First-principles data

Crystal & Symmetry & System & Theory & Remark & Result & observed \\
\hline
Hf2 N3 Zr2 & R3m & - & PET-OMAD-S (machine-learned potential) & - & stiffness matrix element C44 73.31 GPa; ν (Hill average) 0.289; longitudinal wave velocity of the polycrystalline aggregate 5.577 km/s; aggregate shear-wave velocity V$_{S}$ 3.038 km/s; Debye temperature Θ$_{D}$ from the average sound velocity 426.6 K & - \\
Ta3V7Ge6 & P-62m & - & SevenNet-0 (machine-learned potential) & - & stiffness matrix element C44 43.18 GPa & - \\
C1 Si9 & I-4m2 & - & PET-OMAD-S (machine-learned potential) & - & stiffness matrix element C44 68.21 GPa & - \\
As2 Ga1 In1 & P-4m2 & constrained to the InGaP$_{2}$ lattice & MACE-MPA-0 (machine-learned potential) & - & stiffness matrix element C44 40.22 GPa; ν (Hill average) 0.372; longitudinal wave velocity of the polycrystalline aggregate 4.636 km/s; aggregate shear-wave velocity V$_{S}$ 2.091 km/s; Debye temperature Θ$_{D}$ from the average sound velocity 244.2 K & - \\
CdI2-type hafnium diselenide & - & - & PET-MAD-S 1.6+D3(BJ) (machine-learned potential) & - & stiffness matrix element C44 14.57 GPa & - \\
Cd1 S2 Zn1 & P-4m2 & - & PET-MAD-S 1.6 (machine-learned potential) & - & stiffness matrix element C44 32.25 GPa; ν (Hill average) 0.347; longitudinal wave velocity of the polycrystalline aggregate 4.647 km/s; aggregate shear-wave velocity V$_{S}$ 2.251 km/s; Debye temperature Θ$_{D}$ from the average sound velocity 267.6 K & - \\
Co2 Ir1 Ni1 Si8 & R3m & - & SevenNet-l3i5 (machine-learned potential) & - & stiffness matrix element C44 27.47 GPa; ν (Hill average) 0.428; longitudinal wave velocity of the polycrystalline aggregate 5.687 km/s; aggregate shear-wave velocity V$_{S}$ 2.023 km/s; Debye temperature Θ$_{D}$ from the average sound velocity 287.0 K & - \\
Zr3N2 & R3m & - & PET-OMat-S (machine-learned potential) & - & stiffness matrix element C44 33.05 GPa; ν (Hill average) 0.343; longitudinal wave velocity of the polycrystalline aggregate 5.951 km/s; aggregate shear-wave velocity V$_{S}$ 2.912 km/s; Debye temperature Θ$_{D}$ from the average sound velocity 397.8 K & - \\
Ga1 In2 Sb3 & I-4m2 & - & MACE-MPA-0 (machine-learned potential) & - & stiffness matrix element C44 27.94 GPa; ν (Hill average) 0.303; Vickers hardness H$_{V}$ from an empirical formula 2.994 GPa; longitudinal wave velocity of the polycrystalline aggregate 3.596 km/s; aggregate shear-wave velocity V$_{S}$ 1.912 km/s; Debye temperature Θ$_{D}$ from the average sound velocity 196.5 K & - \\
Cd1 Hg4 S5 & R3m & - & SevenNet-0 (machine-learned potential) & - & stiffness matrix element C44 7.15 GPa & - \\
fcc titanium & - & - & DFT-PBEsol & - & stiffness matrix element C44 58.41 GPa & - \\
MgCd2SeTe2 & P3m1 & - & PET-MAD-S 1.6 (machine-learned potential) & - & stiffness matrix element C44 11.66 GPa; ν (Hill average) 0.349; longitudinal wave velocity of the polycrystalline aggregate 3.392 km/s; aggregate shear-wave velocity V$_{S}$ 1.634 km/s; Debye temperature Θ$_{D}$ from the average sound velocity 171.5 K & - \\
simple cubic Ge & Pm-3m & - & vdW-DF-cx & - & stiffness matrix element C44 10.63 GPa; ν (Hill average) 0.345; longitudinal wave velocity of the polycrystalline aggregate 4.025 km/s; aggregate shear-wave velocity V$_{S}$ 1.956 km/s; Debye temperature Θ$_{D}$ from the average sound velocity 240.1 K & Ge (Fd-3m): Poisson's ratio = 0.28; Ge (cubic, Fd-3m): longitudinal speed of sound = 5.295 km/s (0 K), transverse speed of sound = 3.207 km/s (0 K); Ge (diamond, Fd-3m): Debye temperature = 378 K \\
As1 Ga5 P4 & R3m & - & SevenNet-l3i5 (machine-learned potential) & - & stiffness matrix element C44 32.47 GPa; ν (Hill average) 0.273; Vickers hardness H$_{V}$ from an empirical formula 5.575 GPa; longitudinal wave velocity of the polycrystalline aggregate 5.272 km/s; aggregate shear-wave velocity V$_{S}$ 2.945 km/s; Debye temperature Θ$_{D}$ from the average sound velocity 351.8 K & - \\
CdHgZn2Te4 & I-4 & - & PET-OMat-S (machine-learned potential) & - & stiffness matrix element C44 23.79 GPa; ν (Hill average) 0.302; longitudinal wave velocity of the polycrystalline aggregate 3.179 km/s; aggregate shear-wave velocity V$_{S}$ 1.692 km/s; Debye temperature Θ$_{D}$ from the average sound velocity 175.7 K & - \\
Cd3Hg3SSe5 & P3m1 & - & DFT-PBEsol & - & stiffness matrix element C44 12.29 GPa; ν (Hill average) 0.375; longitudinal wave velocity of the polycrystalline aggregate 3.268 km/s; aggregate shear-wave velocity V$_{S}$ 1.463 km/s; Debye temperature Θ$_{D}$ from the average sound velocity 161.7 K & - \\
C8 Pb1 Si7 & P3m1 & - & SevenNet-0 (machine-learned potential) & - & stiffness matrix element C44 89.11 GPa; ν (Hill average) 0.258; longitudinal wave velocity of the polycrystalline aggregate 8.277 km/s; aggregate shear-wave velocity V$_{S}$ 4.729 km/s; Debye temperature Θ$_{D}$ from the average sound velocity 696.2 K & - \\
Ni2 Si1 Zn1 & Fm-3m & constrained to the Ni$_{2}$ZnGe lattice & DFT-r2SCAN & - & stiffness matrix element C44 66.63 GPa; maximum atom-resolved spin moment 0.000 Bohr magnetons; ν (Hill average) 0.377; longitudinal wave velocity of the polycrystalline aggregate 5.216 km/s; aggregate shear-wave velocity V$_{S}$ 2.320 km/s; Debye temperature Θ$_{D}$ from the average sound velocity 342.4 K & - \\
Al1 Co2 Fe1 & P4/mmm & - & PET-OMat-S (machine-learned potential) & - & stiffness matrix element C44 137.8 GPa; ν (Hill average) 0.270; longitudinal wave velocity of the polycrystalline aggregate 6.602 km/s; aggregate shear-wave velocity V$_{S}$ 3.705 km/s; Debye temperature Θ$_{D}$ from the average sound velocity 543.1 K & - \\
zirconia & P4$_{2}$/nmc & - & rigid-ion Morse (force field) & doubtful: this method may have relaxed the cell to another structure than the given one & stiffness matrix element C44 111.1 GPa; ν (Hill average) 0.273; longitudinal wave velocity of the polycrystalline aggregate 9.152 km/s; aggregate shear-wave velocity V$_{S}$ 5.111 km/s; Debye temperature Θ$_{D}$ from the average sound velocity 761.6 K & Poisson's ratio = 0.31 (298 K, partially stabilised with 3 mol% Y2O3); ZrO2 (phase not stated): longitudinal speed of sound = 7020 m/s (ceramic, sample density 5.70 g/cm3), transverse speed of sound = 3.66 km/s (ceramic, sample density 5.70 g/cm3) \\
Li2MnF6 & P42/mnm & - & DFT-r2SCAN & - & stiffness matrix element C44 33.48 GPa; maximum atom-resolved spin moment 2.440 Bohr magnetons; ν (Hill average) 0.263; longitudinal wave velocity of the polycrystalline aggregate 5.542 km/s; aggregate shear-wave velocity V$_{S}$ 3.144 km/s; Debye temperature Θ$_{D}$ from the average sound velocity 481.6 K & - \\
Hg2 Se1 Te1 & R3m & - & DFT-PBEsol & doubtful & stiffness matrix element C44 11.69 GPa; ν (Hill average) 0.370; longitudinal wave velocity of the polycrystalline aggregate 2.820 km/s; aggregate shear-wave velocity V$_{S}$ 1.281 km/s; Debye temperature Θ$_{D}$ from the average sound velocity 135.7 K & - \\
Al3 As5 Ga5 Sb3 & P3m1 & - & PET-OMAD-S (machine-learned potential) & - & stiffness matrix element C44 26.96 GPa & - \\
Ca2 Cu1 O4 Sb1 & P4/mmm & - & MACE-MPA-0 (machine-learned potential) & - & stiffness matrix element C44 11.31 GPa; ν (Hill average) 0.324 & - \\
cubic niobium carbide & - & - & DFT-PBEsol & - & stiffness matrix element C44 170.8 GPa; ν (Hill average) 0.228; longitudinal wave velocity of the polycrystalline aggregate 8.752 km/s; aggregate shear-wave velocity V$_{S}$ 5.194 km/s; Debye temperature Θ$_{D}$ from the average sound velocity 770.1 K & C44 = 150 GPa (rock salt, single crystal), Poisson's ratio = 0.22 (cubic, 293 K), Debye temperature = 761 K (NaCl type, calorimetric) \\
AlInN2 & P4/mmm & - & PET-OMat-S (machine-learned potential) & - & stiffness matrix element C44 165.3 GPa & - \\
lithium thioindate & P3m1 & - & PET-MAD-S 1.6 (machine-learned potential) & - & stiffness matrix element C44 11.42 GPa & - \\
Al1 Li2 Ti1 & Fm-3m & - & RPBE & - & stiffness matrix element C44 71.73 GPa; ν (Hill average) 0.193; longitudinal wave velocity of the polycrystalline aggregate 6.996 km/s; aggregate shear-wave velocity V$_{S}$ 4.314 km/s; Debye temperature Θ$_{D}$ from the average sound velocity 568.7 K & - \\
Cd1 Mg4 S5 & P3m1 & - & PET-OMat-S (machine-learned potential) & - & stiffness matrix element C44 18.23 GPa; ν (Hill average) 0.343; longitudinal wave velocity of the polycrystalline aggregate 5.532 km/s; aggregate shear-wave velocity V$_{S}$ 2.703 km/s; Debye temperature Θ$_{D}$ from the average sound velocity 314.7 K & - \\
Ge7 Pb5 & P3 & - & PET-OMAD-S (machine-learned potential) & - & stiffness matrix element C44 15.78 GPa & - \\
K3LiCr2O8 & P-3m1 & - & PET-OMat-S+D3(BJ) (machine-learned potential) & - & stiffness matrix element C44 11.48 GPa; ν (Hill average) 0.320; longitudinal wave velocity of the polycrystalline aggregate 4.460 km/s; aggregate shear-wave velocity V$_{S}$ 2.294 km/s; Debye temperature Θ$_{D}$ from the average sound velocity 311.2 K & - \\
zinc silicon nitride & R3m & - & PET-MAD-S 1.6+D3(BJ) (machine-learned potential) & - & stiffness matrix element C44 82.57 GPa; ν (Hill average) 0.279; longitudinal wave velocity of the polycrystalline aggregate 8.157 km/s; aggregate shear-wave velocity V$_{S}$ 4.520 km/s; Debye temperature Θ$_{D}$ from the average sound velocity 688.5 K & - \\